DFT results

formula, space group, theory, result
PtSnBi3, #12, r2SCAN+rVV10, absorptive part of the interband relative permittivity at 3 eV 15; absorptive part of the interband relative permittivity at 5 eV 6.7
La2Pd2In, Immm, r²SCAN, absorptive part of the interband relative permittivity at 3 eV 8.9; absorptive part of the interband relative permittivity at 5 eV 8.5
Mg2Au6Zn, P42/mnm, r²SCAN, absorptive part of the interband relative permittivity at 0.5 eV 170; absorptive part of the interband relative permittivity at 0.75 eV 101; absorptive part of the interband relative permittivity at 1 eV 54; absorptive part of the interband relative permittivity at 1.25 eV 29; absorptive part of the interband relative permittivity at 1.5 eV 18; absorptive part of the interband relative permittivity at 2 eV 9.7
Pd2Pt3Zn2, C2/m, r²SCAN, absorptive part of the interband relative permittivity at 0.5 eV 91; absorptive part of the interband relative permittivity at 0.75 eV 78; absorptive part of the interband relative permittivity at 1 eV 61; absorptive part of the interband relative permittivity at 1.25 eV 43; absorptive part of the interband relative permittivity at 1.5 eV 32; absorptive part of the interband relative permittivity at 2 eV 19
La2Ag3Al4Sn, #115, r²SCAN, absorptive part of the interband relative permittivity at 0.5 eV 45; absorptive part of the interband relative permittivity at 0.75 eV 30; absorptive part of the interband relative permittivity at 1 eV 22; absorptive part of the interband relative permittivity at 1.25 eV 20; absorptive part of the interband relative permittivity at 1.5 eV 22; absorptive part of the interband relative permittivity at 2 eV 21
Hf4GaC2S, #187, r²SCAN, absorptive part of the interband relative permittivity at 0.5 eV 45; absorptive part of the interband relative permittivity at 0.75 eV 35; absorptive part of the interband relative permittivity at 1 eV 29; absorptive part of the interband relative permittivity at 1.25 eV 22; absorptive part of the interband relative permittivity at 1.5 eV 24; absorptive part of the interband relative permittivity at 2 eV 16
LaPd5Ag2, I4/mmm, r²SCAN, absorptive part of the interband relative permittivity at 0.5 eV 6.2; absorptive part of the interband relative permittivity at 0.75 eV 18; absorptive part of the interband relative permittivity at 1 eV 39; absorptive part of the interband relative permittivity at 1.25 eV 40; absorptive part of the interband relative permittivity at 1.5 eV 28; absorptive part of the interband relative permittivity at 2 eV 23
Sc2NiZn, P4/mmm, r²SCAN, absorptive part of the interband relative permittivity at 0.5 eV 60; absorptive part of the interband relative permittivity at 0.75 eV 32; absorptive part of the interband relative permittivity at 1 eV 18; absorptive part of the interband relative permittivity at 1.25 eV 12; absorptive part of the interband relative permittivity at 1.5 eV 7.7; absorptive part of the interband relative permittivity at 2 eV 7.5